Computed values

Calculations on Cu2Co2PtNi in P4/mmm with GGA-PBEsol yield a density of states within about 0.4 eV of the Fermi energy of 1.123 states/eV per atom, a near-EF spin polarization of -57.32 % and a maximum site-projected spin moment of 1.695 Bohr magnetons.
With HISS, we obtain for Ta6MoW3 in Amm2 a cell volume per atom of 17 Å³/atom.
Calculations on BaCuAlSi2 in I-4m2 (+1.6% uniaxial strain along [001]) with GGA-PBEsol yield a cell volume per atom of 19 Å³/atom.
Calculations on ordered Mg0.75Zn0.25Se0.25Te0.75 in Cm with HISS yield a cell volume per atom of 30 Å³/atom.
With r²SCAN, we obtain for alpha-PbO2-type titania (+2.4% axial strain along [010] at fixed cross-section) an average nearest-neighbor distance of 1.872 angstrom, a distance from titanium to the closest atom in its first coordination shell of 1.872 angstrom and a largest Ti–ligand distance in the first coordination shell of 2.141 angstrom.
Calculations on Zn2Zr6P in P-62m with r²SCAN yield a formation energy per atom of -0.5 eV per atom.
Calculations on YAcNa2Te3S in Pm with GGA-PBEsol yield a polycrystalline longitudinal sound velocity of 2.993 km/s, a vt (polycrystal) of 1.754 km/s and an elastic-constant Debye temperature TD of 183.4 K.
Calculations on GaHg2CuS4 in I-4 with HSE06 yield a computed band gap of 1.0 eV.
With MGGAC, we obtain for ordered Mg0.5Hg0.5SnP2 in I-4 a computed band gap of 1.7 eV.
Calculations on Sr2TaNO3 in Cmcm (-3.6% biaxial strain in the (010) plane) with r²SCAN yield a largest Sr–ligand distance in the first coordination shell of 2.766 angstrom and a strain component in the direction normal to (010) of 2.905 %.
Calculations on ordered In0.5Al0.5Zr3 in P4/mmm with r²SCAN yield an electron-phonon resistivity at 300 K of 43 μΩ·cm.
Calculations on AgNa2AsSe4 in I-4 with MACE-MPA-0 (machine-learned potential) yield a formation energy per atom of -0.5 eV per atom.
With PET-OMat-S (machine-learned potential), we obtain for Cd5S3Te2 in Imm2 a bulk modulus B of 44 GPa.
With GGA-PBEsol, we obtain for Hg2MgSTe2 in P3m1 a formation energy per atom of -0.5 eV per atom.
With MACE-MPA-0 (machine-learned potential), we obtain for Sr2AgMg in P4/mmm a formation energy per atom of -0.2 eV per atom.
Calculations on CuIrMg4 in I422 (at p = 5 GPa) with PET-OMAD-S (machine-learned potential) yield a cell volume per atom of 17 Å³/atom.
Calculations on Mg2Sc2Cu in I4/mmm with r²SCAN yield a lattice constant a of 3.278 angstrom, a cell parameter along the c axis of 19.26 angstrom, a mass density of 3.243 g/cm³, an average nearest-neighbor distance of 2.907 angstrom and a mean Cu–neighbor distance (8 nearest neighbors) of 2.787 angstrom.
Calculations on silicon monotelluride in Cmc2_1 with rev-vdW-DF2 yield a computed band gap of 0.3 eV. Experimentally, SiTe (amorphous) has an optical gap of 1.24 eV (mobility edge to mobility edge transition, pump-probe reflectivity).
With HSE06, we obtain for HfSc2Al in P4/mmm a density of states within about 0.2 eV of the Fermi energy of 0.690 states/eV per atom and a mean magnitude of the group velocity on the Fermi surface of 3.826 10⁵ m/s.
With r²SCAN, we obtain for Nb4AlC2P in P-6m2 an electron-phonon resistivity at 300 K of 26 μΩ·cm.
Calculations on GaTi6As2 in P-62m with LDA yield a formation energy per atom of -0.8 eV per atom.
With GGA-PBEsol, we obtain for Cs2Rb2I3Br in Cm a bulk modulus B of 11 GPa.
With r²SCAN, we obtain for CuPd2Mg in Fm-3m an electron-phonon resistivity at 300 K of 3 μΩ·cm.
Calculations on AgCuSr2F8 in Fmmm with r²SCAN yield a mean Cu–neighbor distance (4 nearest neighbors) of 1.910 angstrom.
Calculations on CuFeO in P4/nmm with GGA-PBEsol (remark: not the ground state; doubtful) yield a lattice constant a of 2.705 angstrom, a cell parameter along the c axis of 8.396 angstrom and an average nearest-neighbor distance of 2.105 angstrom.
With HSE06, we obtain for LiIBr2 in P6_3/mmc a computed smallest valence-to-conduction band gap at the same k-point of 1.764 eV.
Calculations on B2 IrAl in Pm-3m (+1.5% biaxial strain in the (110) plane) with r2SCAN+rVV10 yield a density of states within about 0.2 eV of the Fermi energy of 0.273 states/eV per atom, an E_strained − E_unstrained of 8.318 meV/atom and a ⟨σ∥⟩ (tension positive) of 6.418 GPa.
Calculations on Ce2O2Te in P-3m1 with PBEsol+SOC yield a density of states within about 0.2 eV of the Fermi energy of 2.294 states/eV per atom, a maximum site-projected spin moment of 0.807 Bohr magnetons and a largest orbital moment magnitude on any atom of 0.653 Bohr magnetons.
With GGA-PBEsol, we obtain for Ca2Pd2Sn in Immm a lowest Γ-point phonon frequency excluding acoustic modes (imaginary reported as negative) of 76.19 cm^-1, a λe-ph of 0.283 and a mean free path le of conduction electrons at 300 K of 10.24 nm.
Calculations on SnHfTi2 in Cmcm with PET-OMat-S (machine-learned potential) yield a modulus of rigidity (Hill average) of 45.68 GPa, an E_Hill of 120.0 GPa, a Hill-averaged Poisson ratio of 0.314, a polycrystalline longitudinal sound velocity of 4.458 km/s, a vt (polycrystal) of 2.321 km/s and an elastic-constant Debye temperature TD of 288.6 K.
With HISS+SOC, we obtain for Hf3ZnN in Pm-3m a cell volume per atom of 17 Å³/atom.
With OFR2, we obtain for PtRh in P4/mmm a formation energy per atom of 0.0 eV per atom.